[PBEsol at r2SCAN's lattice] 4H-SiC, vanadium atom occupying a silicon lattice site complexed with a carbon interstitial, 4H polytype, charge -1, C3v symmetry, local vibrational mode: the only one, an asymmetric C-C-V stretch: harmonic wavenumber = 1535 cm-1
[PBE0-D3(BJ)//ωB97X-D3(BJ)] OH⁺ + SnH(OH) + 2e⁻ fragmentation channel of gas-phase SnH(OH)2 under electron impact (remark: not checked against measurements): thermochemical threshold energy at 0 K = 15.32 eV
[PBEsol at r2SCAN's lattice] Ga1 N1, calcium atom occupying a gallium lattice site complexed with a phosphorus atom occupying a nitrogen lattice site, charge +1, C1 symmetry, local vibrational mode: the 2nd highest of 3, in a phonon gap (remark: its lab check passed, but had no case like this): harmonic wavenumber = 438 cm-1
[rev-vdW-DF2//r2SCAN+rVV10] initially bare Cu(110), after adsorbing 11.2 Br per nm², removal of one surface atom as CuBr2(g), 0.72 nm² cell (remark: not checked against measurements; a rebuilt layer, which a real surface needn't reach; an upper bound): removal energy (at the easiest site found, with any ligands taken from the surface) = 1.47 eV
[LC-ωPBE-D3(BJ)/SMD//B3LYP-D4 with no outer waters] reaction [Zr(OH)2(H2O)6]²⁺ + C2H2O4 ⇌ [Zr(C2O4)(H2O)6]²⁺ + 2 H2O in aqueous solution, ligand, in any protonation state: oxalate (remark: not checked against measurements, and ωB97M-V/SMD's mean absolute error on binding constants is 8.1 log units): log10 of the equilibrium constant at 25 °C = 11.8
[HSE06 ΔSCF on r2SCAN geometries] a-InGaZnO (In:Ga:Zn = 2:1:1), O atom (neighbours In at 2.05 Å (which has 4 O), In at 2.07 Å (5 O), In at 2.12 Å (5 O); 2.22 Å from the defect) at an O vacancy (charge +2; the missing O was bonded to 2 In and 2 Ga; nearest metals In at 2.2 Å, In at 2.5 Å, Ga at 2.5 Å, Ga at 2.6 Å and In at 3.0 Å) (remark: not checked against measurements; a learned potential made the glass; includes a lasting rearrangement of the glass; without the cell's charged background, about 0.2 eV higher per unit of positive charge): core-level O 1s binding-energy shift (relative to its element's mean in the defect-free film) = 0.11 eV
[ωB97M-V//ωB97X-D3(BJ)] gas-phase fragmentation of PbBr2⁺ to Br⁺ and neutral PbBr (remark: not checked against measurements): dissociation energy at 0 K = 5.15 eV
[r2SCAN] interstitial oxygen in amorphous InGaZnO4 quenched at 3 K/ps, site that forms a peroxide in charge state 0, with one O bonded to Zn at 2.05 Å and In at 2.24 and 2.26 Å and the other to In at 2.13 and 2.17 Å, EF at the CBM, referenced to ½O2 (remark: a learned potential made the glass; not checked against measurements, and a related check on crystals missed; a single hole may be bound too weakly; one site in one model; includes a lasting rearrangement of the glass): formation energy (charge -1) = 0.35 eV
[r2SCAN-D4//ωB97X-D3(BJ)] gaseous IrF2Cl2, name: dichlorodifluoroiridium (remark: not checked against measurements; a ground state's spin is unsure): adiabatic ionization energy = 10.59 eV
[HSE06] monoclinic As2Te3, fluorine atom occupying a tellurium lattice site, 4i lattice site, nearest-neighbour shell of 3 As atoms, mean separation 2.82 Å (remark: spin-orbit coupling matters here, and is left out; this method missed its lab check): transition level above valence band (+1/-1) = 0.52 eV, transition level below conduction band (+1/-1) = 0.24 eV
[r2SCAN-D4//ωB97X-D3(BJ)] gas-phase dissociative electron attachment e⁻ + Mo(NtBu)2Cl → Mo(NtBu)2 + Cl⁻ (remark: not checked against measurements; a ground state's spin is unsure): thermochemical threshold energy at 0 K = 1.25 eV
[LAK on r2SCAN geometries] SiGe (space group F-43m) doped with In to 1.5×10²¹ cm⁻³ (6.25% substitution of Ge), neutral dopants arranged periodically in an ordered alloy, fixed undoped r2SCAN cell, without spin-orbit interaction (remark: not checked against measurements): dopant scattering potential for holes (rms matrix element times cell volume, between states 0.80 Å⁻¹ apart and 0.36 eV from the band edge) = 140 eV Å³
[harmonic transition-state theory on r2SCAN+rVV10//rev-vdW-DF2] SiCH2CHCH2(ads) → CH2CHCH2(ads) + Si(ads) on Si-terminated NiSi2(111) (remark: the same calculation in rev-vdW-DF2 missed its lab check on barriers): log10 of the forward rate constant in s⁻¹ (200 °C) = 3.7, log10 of the forward rate constant in s⁻¹ (300 °C) = 5.4, log10 of the forward rate constant in s⁻¹ (400 °C) = 6.7, log10 of the backward rate constant in s⁻¹ (300 °C, per site at unit coverages) = 5.8
[r2SCAN+rVV10] clean NiAl(110) surface, F atom (bonded to 2 Al of the surface; one of 2 alike) of reacted F2 (split into 2 × F (on Al)), 1.08 nm⁻² coverage (remark: other products may be lower): shortest bond length F-Al (to the surface) = 1.86 Å, longest bond length F-Al (to the surface) = 1.93 Å, height above the adsorbate-free surface's top heavy atom = 1.5 Å
[RPBE + defect scattering theory] TiSi2 [Fddd], In on Ti's site, with a the shortest axis and c the longest (remark: not checked against measurements): residual resistivity in the dilute limit (averaged over directions) = 38.0 μΩ cm per at.%
[r2SCAN+rVV10] reconstructed fluorinated wurtzite ZnO(10-10) surface bearing F, after adsorption of 3.0 HF molecules per nm², 1.34 nm² supercell (remark: a rebuilt layer, which a real surface needn't reach): shift of the vacuum level from the unmodified surface (against the potential deep in the slab) = -0.51 eV